Simulation summary

Tl6VNbO8 in Amm2, +0.8% biaxial strain in the (001) plane by DFT-PBE → first-shell Tl bond distance (max.) 2.926 angstrom, εzz (z normal to the (001) plane) -1.184 %
orthorhombic TlGaPAs in Pmm2 by DFT-PBEsol → first-shell Tl bond distance (max.) 2.651 angstrom
triclinic CsTlAs2F12 in P-1, biaxial ε∥ = -1.2%, (001) plane by DFT-PBE → first-shell Tl bond distance (max.) 3.197 angstrom, εzz (z normal to the (001) plane) 1.186 %